compound & symmetry & method & result \\
\hline
tetragonal Mn₂NbPt₃ & No. 123 & r2SCAN & states at the Fermi level per eV per atom of its element (Nb 4d) 0.63; states at the Fermi level per eV per atom of its element (Mn 3d) 0.082; states at the Fermi level per eV per atom of its element (Pt 5d) 0.14 \\
Ni3Rh2Ir2 & C2/m & r2SCAN & electrons per atom (filled shells, Ni 3d) 8.7; band centre from the Fermi level (filled shells, Ni 3d) -2.09 eV; electrons per atom (filled shells, Rh 4d) 8.2; band centre from the Fermi level (filled shells, Rh 4d) -3.32 eV; electrons per atom (filled shells, Ir 5d) 7.9; band centre from the Fermi level (filled shells, Ir 5d) -3.77 eV \\
monoclinic C₁₂H₂AgCl₂N₄ & No. 13 & r2SCAN+rVV10 & elastic constant (C11) 47.2 GPa; elastic constant (C12) 15.5 GPa; elastic constant (C13) 27.7 GPa; elastic constant (C22) 29.9 GPa; elastic constant (C23) 12.2 GPa; elastic constant (C33) 76.4 GPa \\
YbP5 & P21/m & r2SCAN & net magnetic moment 0.00 μB per atom \\
tetragonal Ag₆CrO₈Si & No. 141 & r2SCAN & states at the Fermi level per eV per atom of its element (Ag 4d) 0.038; states at the Fermi level per eV per atom of its element (Cr 3d) 0.014; states at the Fermi level per eV per atom of its element (Si 3p) 0.00; states at the Fermi level per eV per atom of its element (O 2p) 0.029 \\
GeAtBr & P3m1 & r2SCAN+rVV10 & energy above hull 15 meV/atom; density 6.04 g/cm³; formation energy with spin-orbit coupling -0.304 eV/atom \\
cubic Cl₆Cs₂GeMn & No. 225 & r2SCAN + spin-orbit coupling & magnetic anisotropy constant -0.015 MJ/m³; magnetic anisotropy energy -0.025 meV per magnetic atom \\
DyFe2Ge2 & I4/mmm & r2SCAN & mean Bader basin volume (Dy) 16.3 Å³; mean Bader basin volume (Fe) 13.6 Å³; mean Bader basin volume (Ge) 19.8 Å³ \\
rhombohedral Ag₃Na₂Zn & No. 166 & r2SCAN & width of hyperbolic range 0.00 eV; mean interband ε2 from 800 to 2500 nm 63 \\
monoclinic AgCrS₄Ti & No. 11 & r2SCAN & volume 18.8 Å³ per atom \\
tetragonal B₂Ru₅SbSc₂ & No. 127 & r2SCAN & states at the Fermi level per eV per atom of its element (Sc 3d) 0.26; states at the Fermi level per eV per atom of its element (Ru 4d) 0.80; states at the Fermi level per eV per atom of its element (B 2p) 0.11; states at the Fermi level per eV per atom of its element (Sb 5s) 0.009; states at the Fermi level per eV per atom of its element (Sb 5p) 0.12 \\
triclinic C₁₁H₉CdN₇O₄ & No. 2 & r2SCAN+rVV10 & energy above hull 406 meV/atom; cohesive energy 4.82 eV/atom; density 2.11 g/cm³ \\